Simulation summary

- amorphous gallium zinc oxide with an atomic Ga:Zn ratio of 5:1, Ga atom (with a share of the trapped electrons; neighbours O at 1.85, 1.89 and 2.01 Å; nearest metal Ga at 2.41 Å; 2.44 Å from the defect) at interstitial H (charge -1; as a hydroxyl; nearest metals Ga at 2.4 Å, Ga at 2.5 Å, Ga at 2.6 Å, Ga at 3.1 Å and Ga at 3.2 Å): HSE06 ΔSCF on r2SCAN geometries (remark: not checked against measurements; a learned potential made the glass; metals trap two of the electrons; includes a lasting rearrangement of the glass; without the cell's charged background, about 0.2 eV higher per unit of positive charge) gallium 2p core-level binding energy minus its mean value in the film without defects -0.29 eV
- Al2O3 on (0001) Al0.25Ga0.75N, Ga atom (bonded to 3 N at 1.93 to 1.95 Å and 1 O at 1.94 Å; bonded to the added O; 1.6 Å into the Al0.25Ga0.75N from the interface at the N face (000-1) of Al0.25Ga0.75N) at an N dangling bond (backed by two Ga and one Al) with O in place of the N (charge 0; 1.2 Å into the Al0.25Ga0.75N from the interface at the N face (000-1) of Al0.25Ga0.75N) in a stack: r2SCAN ΔSCF on HSE06 geometries (remark: atoms' shifts narrowly missed their lab check; one small model of the interface; the glass has partly ordered) Ga 2p chemical shift relative to the same atom in the absence of the defect 0.24 eV
- amorphous indium gallium oxide with an atomic In:Ga ratio of 1:2, Ga atom (with a share of the trapped electrons; neighbours O at 1.88, 1.92 and 1.93 Å; nearest metal Ga at 2.53 Å; 2.83 Å from the defect) at interstitial H (charge -1; as a hydroxyl; nearest metals Ga at 2.5 Å, Ga at 2.6 Å, In at 2.6 Å, Ga at 2.8 Å and In at 2.8 Å): LAK ΔSCF on r2SCAN geometries (remark: not checked against measurements; a learned potential made the glass; metals trap two of the electrons, and in HSE06 such forms are almost never as stable as charge +1; includes a lasting rearrangement of the glass; without the cell's charged background, about 0.2 eV higher per unit of positive charge) gallium 2p core-level binding energy minus its mean value in the film without defects -0.24 eV
- polar-oriented Al0.25Ga0.75N with Si3N4 overlayers, Ga atom (bonded to 1 H at 1.86 Å and 4 N at 1.97 to 2.02 Å; bonded to the added H; 5.8 Å into the Al0.25Ga0.75N from the interface at the metal face (0001) of Al0.25Ga0.75N) at interstitial H (charge -1; 5.1 Å into the Al0.25Ga0.75N from the interface at the metal face (0001) of Al0.25Ga0.75N) in a stack: r2SCAN ΔSCF on HSE06 geometries (remark: atoms' shifts narrowly missed their lab check; one small model of the interface) Ga 2p CLS vs. the mean BE in the defect-free Al0.25Ga0.75N interior -0.71 eV
- amorphous indium gallium zinc oxide with an atomic ratio of In:Ga:Zn = 3:2:1, Ga atom (with a share of the trapped electrons; neighbours O at 1.85, 1.94, 2.00 and 2.08 Å; nearest metal In at 2.89 Å; 1.77 Å from the defect) at an O vacancy (charge 0; the missing O was bonded to 2 In, 1 Ga and 1 Zn; nearest metals In at 1.7 Å, Ga at 1.8 Å, Zn at 2.2 Å, In at 2.4 Å and In at 3.4 Å): HSE06 ΔSCF on r2SCAN geometries (remark: not checked against measurements; a learned potential made the glass) gallium 2p core-level binding energy minus its mean value in the film without defects -0.37 eV
- amorphous form of Ga2O3, Ga atom (with a share of the trapped electrons; neighbours O at 1.88, 1.89 and 1.93 Å; nearest metal Ga at 2.45 Å; 5.11 Å from the defect) at interstitial H (charge -1; as a hydroxyl; nearest metals Ga at 2.3 Å, Ga at 2.5 Å, Ga at 2.7 Å, Ga at 2.8 Å and Ga at 3.0 Å): HSE06 ΔSCF on r2SCAN geometries (remark: not checked against measurements; a learned potential made the glass; metals trap two of the electrons; includes a lasting rearrangement of the glass; without the cell's charged background, about 0.2 eV higher per unit of positive charge) gallium 2p core-level binding energy minus its mean value in the film without defects -0.61 eV
- As1 Ga1, Mg on the Ga site complexed with N on the As site (Mg_Ga–N_As), charge -1, atom: Ga with 1 N at 2.02 Å and 3 As at 2.48 to 2.53 Å, 2.0 Å from the defect: HSE06 ΔSCF on r2SCAN geometries (remark: such values missed their lab check, which had only other elements; one k-point can split like atoms by about 0.3 eV) Ga 2p BE shift vs. pristine crystal 0.02 eV
- amorphous HfO2 on amorphous In3GaZn2O8, Ga atom (bonded to 4 O at 1.80 to 1.93 Å; 3.7 Å from the defect's centre; 0.9 Å into the amorphous HfO2 from the interface) at N on O's site with added H (charge +6; 1.2 Å into the amorphous In3GaZn2O8 from the interface) in a stack: r2SCAN ΔSCF on HSE06 geometries (remark: atoms' shifts narrowly missed their lab check; one small model of the interface; includes a wider rearrangement of the stack; atoms move off their sites; includes this model's interface dipole) Ga 2p binding energy shift relative to the average inside the defect-free amorphous In3GaZn2O8 1.07 eV
- commensurately strained Al0.25Ga0.75N on (0001) GaN, Ga atom (bonded to 3 N at 1.93 to 1.94 Å; 2.0 Å from the defect's centre; 4.2 Å into the GaN from the interface at the N face (000-1) of GaN) at an N vacancy (charge +1; 3.6 Å into the GaN from the interface at the N face (000-1) of GaN) in a stack: r2SCAN ΔSCF on HSE06 geometries (remark: atoms' shifts narrowly missed their lab check; one small model of the interface; the alloy is an ordered stand-in) Ga 2p CLS vs. the mean BE in the defect-free GaN interior 0.51 eV
- HfO2 on (0001) GaN, Ga atom (bonded to 4 N at 1.86 to 2.05 Å; 1.9 Å from the defect's centre; 1.5 Å into the GaN from the interface at the N face (000-1) of GaN) at an N dangling bond (backed by three Ga) (charge -1; 1.1 Å into the GaN from the interface at the N face (000-1) of GaN) in a stack: HSE06 ΔSCF (remark: atoms' shifts narrowly missed their lab check; one small model of the interface) Ga 2p CLS vs. the mean BE in the defect-free GaN interior -0.83 eV
- InGaZnO4 in a low-density amorphous state at 5.24 g/cm³, Ga atom (neighbours O at 1.82, 1.83 and 1.85 Å; H at 1.59 Å; nearest metal Zn at 2.86 Å; 1.59 Å from the defect) at an O vacancy with one H 2.5 Å away (charge -1; as H on metal; the missing O was bonded to 1 In and 2 Zn; the metals nearest to the vacant site are Zn at 1.2 Å, In at 1.9 Å, Zn at 2.8 Å, Ga at 3.1 Å and Ga at 3.4 Å): LAK ΔSCF on r2SCAN geometries (remark: not checked against measurements; a learned potential made the glass; metals trap two of the electrons, and in HSE06 such forms are almost never as stable as charge +1; without the cell's charged background, about 0.2 eV higher per unit of positive charge) gallium 2p core-level binding energy minus its mean value in the film without defects -0.27 eV
- amorphous gallium zinc oxide with an atomic Ga:Zn ratio of 2:1, Ga atom (neighbours O at 1.84, 1.84 and 1.93 Å; H at 1.55 Å; nearest metal Ga at 2.70 Å; 1.55 Å from the defect) at an O vacancy with one H 3.4 Å away (charge +1; as H on metal; the missing O was bonded to 2 Ga and 1 Zn; the metals nearest to the vacant site are Ga at 1.7 Å, Ga at 2.0 Å, Zn at 2.1 Å, Ga at 3.3 Å and Zn at 3.4 Å): r2SCAN ΔSCF (remark: not checked against measurements; a learned potential made the glass; without the cell's charged background, about 0.2 eV higher per unit of positive charge) gallium 2p core-level binding energy minus its mean value in the film without defects -0.34 eV
- amorphous indium gallium zinc oxide with an atomic ratio of In:Ga:Zn = 1:3:6, nearest metal to an H on metal at an O vacancy holding two H (charge +2): HSE06 ΔSCF on r2SCAN geometries (remark: not checked against measurements; a learned potential made the glass; without the cell's charged background, about 0.2 eV higher per unit of positive charge; some sites aren't minima in HSE06; some sites include a lasting rearrangement of the glass) site-averaged Ga 2p CLS (6 Ga sites, site BE minus mean Ga BE in the defect-free film) 0.43 eV, minimum Ga 2p core-level shift (CLS) across 6 Ga sites, referenced to the mean Ga binding energy in the defect-free film 0.10 eV, Ga 2p BE shift vs. the defect-free film's Ga mean (highest of 6 sites occupied by Ga) 0.73 eV
- amorphous gallium zinc oxide with an atomic Ga:Zn ratio of 1:5, Ga atom (with a share of the trapped electrons; neighbours O at 1.83, 1.88 and 1.97 Å; nearest metal Ga at 2.42 Å; 1.53 Å from the defect) at an O vacancy (charge 0; the missing O was bonded to 2 Ga and 1 Zn; nearest metals Ga at 1.3 Å, Ga at 1.5 Å, Zn at 2.6 Å, Zn at 3.1 Å and Zn at 3.1 Å): LAK ΔSCF on r2SCAN geometries (remark: not checked against measurements; a learned potential made the glass) gallium 2p core-level binding energy minus its mean value in the film without defects -0.49 eV
- polar-oriented GaN with SiO2 overlayers, Ga atom (bonded to 1 H at 1.54 Å and 3 N at 1.96 to 2.01 Å; bonded to the added H; 0.6 Å into the GaN from the interface at the Ga face (0001) of GaN) at an O vacancy with added H (charge -1; 0.9 Å into the amorphous SiO2 from the interface at the Ga face (0001) of GaN) in a stack: PBEsol ΔSCF on HSE06 geometries (remark: atoms' shifts narrowly missed their lab check; one small model of the interface; atoms move off their sites) Ga 2p chemical shift relative to the same atom in the absence of the defect -1.50 eV, Ga 2p core-level shift in the initial-state approximation, with respect to the same atom in the absence of the defect -1.35 eV, final-state contribution to the Ga 2p core-level shift relative to the same atom without the defect -0.15 eV
- Al2O3 on In0.5Ga0.5As(001) with cation termination, Ga atom (bonded to 2 O at 1.85 to 1.88 Å and 2 As at 2.43 to 2.44 Å; 1.9 Å from the defect's centre; 1.0 Å into the In0.5Ga0.5As from the interface) at an O vacancy (charge 0; at the interface) in a stack: HSE06 ΔSCF (remark: atoms' shifts narrowly missed their lab check; one small model of the interface; the alloy is an ordered stand-in; includes a wider rearrangement of the stack; its carriers may lie in a trap of the stack's own; atoms move off their sites) Ga 2p chemical shift relative to the same atom in the absence of the defect -0.22 eV
- amorphous indium gallium oxide with an atomic In:Ga ratio of 2:1, Ga atom (neighbours O at 1.80, 1.84, 1.85 and 1.97 Å; nearest metal In at 3.10 Å), defect-free, melt-quenched sample 5: HSE06 ΔSCF on r2SCAN geometries (remark: not checked against measurements; a learned potential made the glass) gallium 2p core-level binding energy minus its mean value in the film without defects 0.04 eV
- amorphous indium gallium zinc oxide with an atomic ratio of In:Ga:Zn = 2:3:1, nearest metal to an H on metal at an O vacancy holding one H (charge -1; with two electrons trapped on metals): r2SCAN ΔSCF (remark: not checked against measurements; a learned potential made the glass; without the cell's charged background, about 0.2 eV higher per unit of positive charge; most sites may ionize in a larger cell; some sites aren't minima in HSE06; some sites include a lasting rearrangement of the glass; most sites are probably less stable than at charge +1) site-averaged Ga 2p CLS (21 Ga sites, site BE minus mean Ga BE in the defect-free film) -0.17 eV, minimum Ga 2p core-level shift (CLS) across 21 Ga sites, referenced to the mean Ga binding energy in the defect-free film -0.70 eV, Ga 2p BE shift vs. the defect-free film's Ga mean (highest of 21 sites occupied by Ga) 0.34 eV, mean core-level binding-energy shift ΔEB of Ga 2p (11 sites bonded to 3 O and 1 H, zero at the Ga average of the defect-free film) 0.02 eV, mean core-level binding-energy shift ΔEB of Ga 2p (10 sites bonded to 4 O and 1 H, zero at the Ga average of the defect-free film) -0.38 eV
- amorphous indium gallium oxide with an atomic In:Ga ratio of 1:5, Ga atom (with a share of the trapped electrons; neighbours O at 1.86, 1.89 and 1.90 Å; nearest metal In at 2.62 Å; 4.11 Å from the defect) at interstitial H (charge -1; as a hydroxyl; nearest metals Ga at 2.3 Å, Ga at 2.7 Å, Ga at 2.7 Å, Ga at 2.7 Å and In at 2.8 Å): r2SCAN ΔSCF (remark: not checked against measurements; a learned potential made the glass; metals trap two of the electrons, and in HSE06 such forms are almost never as stable as charge +1; includes a lasting rearrangement of the glass; without the cell's charged background, about 0.2 eV higher per unit of positive charge) gallium 2p core-level binding energy minus its mean value in the film without defects -0.48 eV
- amorphous gallium zinc oxide with an atomic Ga:Zn ratio of 1:2, Ga atom (neighbours O at 1.81, 1.89 and 1.90 Å; H at 1.62 Å; nearest metal Ga at 2.98 Å; 1.62 Å from the defect) at an O vacancy holding one H (charge +1; as H on metal; the missing O was bonded to 1 Ga and 3 Zn; nearest metals Ga at 1.8 Å, Zn at 2.3 Å, Zn at 2.4 Å, Zn at 2.5 Å and Zn at 3.6 Å): r2SCAN ΔSCF (remark: not checked against measurements; a learned potential made the glass; without the cell's charged background, about 0.2 eV higher per unit of positive charge) gallium 2p core-level binding energy minus its mean value in the film without defects 0.35 eV
- zinc-blende GaP in F-43m, N on P's site next to a vacancy of P, charge +1, atom: Ga with 1 N at 1.96 Å and 2 P at 2.34 Å, 2.0 Å from the defect: HSE06 ΔSCF on r2SCAN geometries (remark: such values missed their lab check, which had only other elements; one k-point can split like atoms by about 0.3 eV) Ga 2p BE shift vs. pristine crystal 1.18 eV
- amorphous gallium zinc oxide with an atomic Ga:Zn ratio of 1:1, Ga atom (with a share of the trapped electrons; neighbours O at 1.89, 1.89 and 1.95 Å; nearest metal Ga at 2.64 Å; 1.67 Å from the defect) at an O vacancy (charge 0; the missing O was bonded to 3 Ga; nearest metals Ga at 1.6 Å, Ga at 1.7 Å, Ga at 2.4 Å, Zn at 3.0 Å and Zn at 3.4 Å): HSE06 ΔSCF on r2SCAN geometries (remark: not checked against measurements; a learned potential made the glass) gallium 2p core-level binding energy minus its mean value in the film without defects -0.26 eV
- amorphous indium gallium oxide with an atomic In:Ga ratio of 3:1, Ga atom (neighbours O at 1.83, 1.87 and 1.96 Å; H at 1.53 Å; nearest metal In at 3.04 Å; 1.53 Å from the defect) at an O vacancy holding two H (charge 0; as two H on metals; the missing O was bonded to 2 In and 2 Ga; nearest metals Ga at 1.8 Å, In at 2.3 Å, Ga at 2.5 Å, In at 2.6 Å and Ga at 3.5 Å): LAK ΔSCF on r2SCAN geometries (remark: not checked against measurements; a learned potential made the glass) gallium 2p core-level binding energy minus its mean value in the film without defects -0.37 eV